First-principles data

B33 HfNi in Cmcm, no. 63 was studied in the Boltzmann equation for a metal (r2SCAN, scaled by Ziman's formula, with PBEsol's spin-orbit correction), where its phonon-limited resistivity at 77 K by Ziman's formula equals 5.45 μΩ cm.

Within the Boltzmann equation for a metal (r2SCAN, scaled by Ziman's formula, with PBEsol's spin-orbit correction), Hf3SiC in Cmcm, no. 63 is found to have a phonon-limited resistivity at 77 K by Ziman's formula of 4.19 μΩ cm.